Pt2CuZn (I4/mmm)
functional: PET-MAD-S 1.6 (machine-learned potential)
volume per atom: 13.8 Å3/atom